When the (112̄0) surface of magnesium mercury iodide MgHgI₂ (R3̄m, no. 166) (12.3 Å slab) is calculated with DFT (r2SCAN), the surface energy is 0.10 J/m². We ran DFT-PBEsol on the (100) surface of ScPd5Ag2 (I4/mmm) (4.0 Å film) and found that its surface energy is 1.68 J/m². We ran r2SCAN+D3(BJ) on the (010) surface of Rh2B (Pnma) (3.8 Å film) and found that its surface energy is 2.31 J/m². We ran PET-OMat-S (machine-learned potential) on the (110) surface of ScZr₂Bi intermetallic (Cmcm, no. 63) (8.3 Å slab) and found that its surface energy is 1.43 J/m². When the (101) surface of Ti₂Ag intermetallic (I4/mmm, no. 139) (14.1 Å slab) is calculated with r2SCAN+SOC (remark: doubtful: it includes the strain energy of another functional's geometry), the surface energy is 2.04 J/m². We ran AM05 on the (100) surface of Ni₅In intermetallic (Cmmm, no. 65) (5.5 Å slab) (remark: doubtful: it includes the strain energy of another functional's geometry) and found that its surface energy is 2.32 J/m². We ran PET-OMat-S (machine-learned potential) on the (001) surface of cobalt vanadium oxide CoVO₄ (C2/m, no. 12) (5.9 Å slab) and found that its surface energy is 0.44 J/m². We ran hybrid DFT (HSE06) on the (110) surface of zirconium iron nitride Zr₃FeN (Cmcm, no. 63) (12.5 Å slab) (remark: doubtful: it includes the strain energy of another functional's geometry) and found that its surface energy is 2.22 J/m². When the (100) surface of TiCu₂ intermetallic (Cmcm, no. 63) (11.8 Å slab) is calculated with DFT-PBEsol, the surface energy is 2.39 J/m². When the (110) surface of B₂PAs (I4̄2d, no. 122) (6.6 Å slab) is calculated with PBEsol+D3(BJ) (remark: doubtful: it includes the strain energy of another functional's geometry), the surface energy is 2.37 J/m². We ran PET-MAD-S 1.6 (machine-learned potential) on the (112̄0) surface of SrMgAgZn intermetallic (R3m, no. 160) (4.7 Å slab) and found that its surface energy is 0.70 J/m². We ran DFT-PBEsol on the (100) surface of TaNbC2 (P4/nmm) (6.3 Å film) and found that its surface energy is 3.52 J/m². We ran EAM (force field) on the (101) surface of AgAl6 (I4/mmm) (8.6 Å film) and found that its surface energy is 1.06 J/m². We ran MS1 on the (001) surface of Ta3Al2C (P4132) (5.3 Å film) (remark: doubtful: it includes the strain energy of another functional's geometry) and found that its surface energy is 2.88 J/m². When the (100) surface of lead tin telluride PbSn₂Te₃ (Immm, no. 71) (11.2 Å slab) is calculated with DFT-PBEsol, the surface energy is 0.36 J/m². When the (100) surface of Ga₂AlNP₂ (I4̄m2, no. 119) (5.5 Å slab) is calculated with SOGGA (remark: doubtful: it includes the strain energy of another functional's geometry), the surface energy is 1.04 J/m².